{"compound": "HfSiC2", "space_group": "P63mc", "method": "DFT-PBEsol", "CBM effective mass [m_e]": 0.90}
{"compound": "PbZn5Se6", "space_group": "P3m1", "method": "DFT-PBE", "CBM effective mass [m_e]": 0.82}
{"compound": "NaBiPI", "space_group": "R3m", "method": "DFT-PBEsol", "remark": "doubtful", "CBM effective mass [m_e]": 0.28}
{"compound": "ordered Cd0.2Zn0.8S", "space_group": "P3m1", "method": "DFT-PBEsol", "CBM effective mass [m_e]": 0.18}
{"compound": "CsScMo2O8", "space_group": "P-3m1", "method": "DFT-PBE", "CBM effective mass [m_e]": 1.18}
{"compound": "ScPb2NbO6", "space_group": "Amm2", "method": "BLYP", "remark": "doubtful", "CBM effective mass [m_e]": 1.07}
{"compound": "ordered Sn0.25Ge0.75S", "space_group": "Pm", "method": "optB88-vdW", "remark": "doubtful", "CBM effective mass [m_e]": 0.28}
{"compound": "Zn3P2O8", "space_group": "C2/c", "method": "vdW-DF2", "CBM effective mass [m_e]": 0.43}
{"compound": "YIn2AlN4", "space_group": "P2/m", "method": "DFT (LDA)", "remark": "doubtful", "CBM effective mass [m_e]": 0.14}
{"compound": "spinel CoRh2O4", "system": "ε_biax = -2% in the (001) plane", "method": "DFT-r2SCAN", "CBM effective mass [m_e]": 0.52}
{"compound": "HfZr3S8", "space_group": "P-42m", "method": "DFT-PBEsol", "CBM effective mass [m_e]": 0.43}
{"compound": "In2GaAlS6", "space_group": "P-6m2", "method": "DFT-PBEsol", "CBM effective mass [m_e]": 0.09}
{"compound": "Al2SeS", "space_group": "R3m", "system": "at 3 GPa", "method": "r2SCAN+rVV10", "CBM effective mass [m_e]": 0.44}
{"compound": "Sc5InN6", "space_group": "P2/m", "method": "DFT-PBEsol", "CBM effective mass [m_e]": 0.25}
{"compound": "Pb2SSe", "space_group": "P-3m1", "method": "DFT (LDA)", "CBM effective mass [m_e]": 0.23}
{"compound": "ordered CdS0.5Se0.5", "space_group": "P-4m2", "system": "ε_biax = -3.6% in the (001) plane", "method": "DFT-PBE", "CBM effective mass [m_e]": 0.08}